At the collision theory for hard spheres 5 Å across level, the gas-phase oxidative addition Rh(hfac)(CO) + SiH4 → RhH(SiH3)(hfac)(CO) (hfac: hexafluoroacetylacetonate) (remark: not checked against measurements; no saddle was found, and the real rate may be far lower; may be far slower at low pressure) shows a log10 of an upper bound on the rate constant in cm³ molecule⁻¹ s⁻¹ (100 °C, high-pressure limit) of -9.4, a log10 of an upper bound on the rate constant in cm³ molecule⁻¹ s⁻¹ (200 °C, high-pressure limit) of -9.3, a log10 of an upper bound on the rate constant in cm³ molecule⁻¹ s⁻¹ (300 °C, high-pressure limit) of -9.3 and a log10 of an upper bound on the rate constant in cm³ molecule⁻¹ s⁻¹ (400 °C, high-pressure limit) of -9.3. At the r2SCAN + one-dimensional multiphonon theory with HSE06 coupling level, the Ca-vacancy pair (CaGa–VN) in wurtzite gallium nitride (overall spin moment 0 μB when the defect charge is +2, 1 μB when it is +1) (remark: such values missed their lab check badly, and real capture can be far faster) shows a direct multiphonon capture cross-section at 300 K (hole capture at charge +1) of 3.2e-18 cm². According to PBE0-D3(BJ)/SMD//B3LYP-D4 with 12 explicit outer waters, the aqueous half-reaction [SnF(H2O)5]³⁺ + 2 e⁻ ⇌ [SnF(H2O)3]⁺ + 2 H2O (remark: the method's mean absolute error on like measurements is 0.19 V) has a standard reduction potential vs SHE of 0.40 V. At the r2SCAN on r2SCAN+rVV10 geometries level, a surface O atom (bonded to 2 H and Zr; donating an H bond to F; 0.9 Å above the adsorbate-free surface's top heavy atom) beside reacted HF (split into F (on Zr) and H (on O)) on hydroxylated m-ZrO2(-111) slab with 4.5 bridge-bonded OH per nm² of surface (adsorbed at an areal density of 0.75/nm²) (remark: other products may be lower) shows a Bader charge of O (ground state) of -1.34 e and a Bader charge of O (with the core hole, counting its charge) of -0.86 e. At the DFT-LDA level, Sb-doped polar orthorhombic ZrO2 (Pca2₁) with Sb on 6.25% of cation sites and charge-compensating vacancies on 1.56% of O sites (σ = 0, Zr30Sb2O63 SQS (one configuration), monodomain, direction 1 = longest axis, direction 3 = +P defined from the fluorite structure) (remark: not checked against measurements) shows an elastic constant C11 of 370 GPa, an elastic constant C22 of 357 GPa, an elastic constant C33 of 345 GPa, an elastic constant C23 of 122 GPa, an elastic constant C13 of 120 GPa and an elastic constant C12 of 153 GPa. At the ωB97M-V/SMD//B3LYP-D4 with no outer waters level, NO2⁻ dissolved in water (singlet; ligand, in any protonation state: nitrite) shows a HOMO energy of -8.761 eV, a LUMO energy (may be a diffuse state) of 1.874 eV, a continuum solvation energy of -277.5 kJ/mol and a dipole moment (about the center of mass) of 0.68 D. According to r²SCAN, the Sb-vacancy pair (SbSi–VSi) in diamond cubic silicon (#227) (overall spin moment 0 μB when the defect charge is +1, 1 μB when it is 0) (remark: the spin is unsure; such barriers missed their lab check, and real ones can be far lower) has a classical capture barrier from the configuration-coordinate curves (hole capture at charge 0) of 0.00 eV and a Marcus capture barrier (hole capture at charge 0) of 0.01 eV. According to RPBE//r2SCAN+rVV10, the reaction CaCl* + F* → Ca vacancy + CaFCl(g) at a top Ca atom (originally bonded to 7 F) on (111) facet of CaF2 (1.52 nm^2 surface supercell) (remark: not checked against measurements) has a desorption energy of the etch product of 4.54 eV. At the r2SCAN+rVV10 level, the etch step HF(g) → F (on 1 Zn) + H (on 1 O) (HF splitting its H-F bond, starting over Zn and O) on amorphous InGaZnO4 at zero adsorbate coverage (1.16 nm^2 surface supercell) (remark: not checked against measurements; no saddle was found; one patch of a glass that a learned potential made; the barrier from the intact adsorbed state is unknown) shows an activation barrier (from the start of the path) of 0.00 eV. At the optB88-vdW//rev-vdW-DF2 level, cyclo[CH2CH2CH2CH2CH2CH2CH2CH2] on Si-terminated IrSi(011) (axes b < a < c) (remark: the same calculation in rev-vdW-DF2 missed its lab check) shows an adsorption energy (negative if bound) of -0.77 eV and a formation energy (against CH4(g) and H2(g)) of 4.69 eV. At the ωB97M-V//ωB97X-D3(BJ) level, the gas-phase ion-pair formation e⁻ + C2H3F → CH2=CF⁺ + H⁻ + e⁻ (parent molecule: fluoroethylene) (remark: not checked against measurements) shows a thermochemical threshold energy at 0 K of 12.67 eV. According to rev-vdW-DF2, the reaction Mo(N(CH3)2)4(g) + 0.3429 CH3CH2I(g) + 4/5 H2(g) → Mo(s) + 24/7 HN(CH3)2(g) + 0.3429 CH2CHI(g) + 2/7 C2H6(g) + 4/7 HCN(g) (remark: this method missed its lab check, putting depositions too far uphill) has an electronic reaction energy of -0.11 eV, a reaction free energy with each gas at 1 bar (200 °C) of -1.98 eV, a reaction free energy with each gas at 1 bar (300 °C) of -2.38 eV and a reaction free energy with each gas at 1 bar (400 °C) of -2.77 eV. At the r2SCAN+rVV10 level, the reaction HfCl3* → HfCl2* + Cl* (further dissociation; following HfCl4 → HfCl3* + Cl*; the grafted Hf is bonded to one N of the surface) on clean (100) surface of TiN (periodic surface cell, 1.16 nm²) (remark: not checked against measurements; its electronic state is in doubt) shows a reaction energy of 0.89 eV and a reaction energy (to the product, at the best site found) of 0.72 eV. At the PBEsol with spin–orbit coupling + Landauer transport level, the Σ5 (310)[001] symmetric tilt grain boundary in rock-salt TaC (remark: the same calculation in r2SCAN missed its lab check on pure metals' clean boundaries) shows a specific resistance of 3.58 fΩ m², a mean electron reflection probability of 78.3 % and a Landauer conductance per area of 0.2187 ×10¹⁵ S/m². At the r2SCAN with spin–orbit coupling level, Li4RhH4 (I4/m) (r2SCAN structure) shows a product ρλ of resistivity and mean free path (constant mean free path, along a) of 25.2 ×10⁻¹⁶ Ω m², a product ρλ of resistivity and mean free path (constant mean free path, along c) of 14.9 ×10⁻¹⁶ Ω m² and a product ρλ of resistivity and mean free path (constant mean free path, from the conductivity's mean over directions) of 20.5 ×10⁻¹⁶ Ω m². At the ωB97M-V/C-PCM//B3LYP-D4 level, Ge–O bond cleavage in Ge(OH)3-OGeH3 (a cluster model of GeO2) by F⁻ in aqueous solution (explicit solvation by 3 further H2O, 1 mol dm⁻³ etchant, by an associative mechanism) (remark: this method missed its lab check) shows a Gibbs energy of the reactant complex relative to the separated reactants (25 °C) of 15.9 kJ/mol, a Gibbs energy of the first transition state relative to the separated reactants (Ge-F forms, 25 °C) of 22.8 kJ/mol, a Gibbs energy of the first intermediate relative to the separated reactants (adduct, 25 °C) of 0.5 kJ/mol, a Gibbs energy of the second transition state relative to the separated reactants (2 H transfers, 25 °C) of 62.2 kJ/mol, a Gibbs energy of the second intermediate relative to the separated reactants (adduct, 25 °C) of 58.9 kJ/mol and a Gibbs energy of the third transition state relative to the separated reactants (Ge-O breaks, 25 °C) of 59.4 kJ/mol.